First-principles data

As3PSe6 (Pm) by BEEF-vdW (remark: doubtful) → m$_{e}$* 0.23 m_e
RuNbTa$_{2}$ (No. 225) by SevenNet-0 (machine-learned potential) → E$_{form}$ -0.23 eV atom⁻¹
PbSnGe$_{2}$Te$_{6}$ (No. 149), -0.5% equibiaxial strain in (0001) by r²SCAN+rVV10 → a 7.195 angstrom, cell parameter along the c axis 7.383 angstrom, mass density 6.205 g/cm3, mean nearest-neighbour distance 2.656 angstrom, shortest Te–neighbor distance in the first coordination shell 2.579 angstrom, longest Te–neighbour distance in the first coordination sphere 2.579 angstrom
Pd$_{3}$Sr$_{2}$ (No. 71) by PBEsol → lowest zone-centre optic mode frequency (negative when imaginary) 77.26 cm-1, electron-phonon coupling strength λ 0.120, electron mean free path at 300 K 21.68 nm
Mn$_{2}$CaNAs (No. 63) by PBEsol (remark: not the ground state) → mass density 5.949 g/cm3, mean nearest-neighbour distance 2.042 angstrom, a 3.648 angstrom, unit-cell parameter b 10.46 angstrom, cell parameter along the c axis 6.988 angstrom, mean bond length at the As site for 6-fold coordination 2.390 angstrom
Ni$_{2}$Zr$_{2}$GeSi (No. 99) by HSE06 → calculated energy gap 0.00 eV
InScK$_{2}$Cl$_{6}$ (No. 148) by r²SCAN+rVV10 → E$_{form}$ -2.13 eV atom⁻¹
PbSnTl$_{2}$Br$_{6}$ (No. 146) by SevenNet-l3i5 (machine-learned potential) → lowest zone-centre optic mode frequency (negative when imaginary) 25.67 cm-1
VNaOBr$_{3}$Cl (No. 1) by DD-PBE0+SOC → calculated energy gap 1.81 eV
MgMoZr$_{2}$ (No. 123) by SCAN → mean atomic volume 20.5 Å³ per atom
zinc hexafluorotitanate (ZnTiF$_{6}$) (No. 225) by PET-MAD-S 1.6 (machine-learned potential) → G$_{Hill}$ 35.71 GPa, E$_{Hill}$ 94.50 GPa, elastic stiffness c11 197.5 GPa, elastic stiffness c12 34.98 GPa, elastic stiffness c44 19.06 GPa, Poisson's ratio (Voigt–Reuss–Hill average) 0.323
GaAlBaSe$_{4}$ (No. 40), -3% axial strain in the [001] direction by DD-RSH-CAM → calculated energy gap 3.86 eV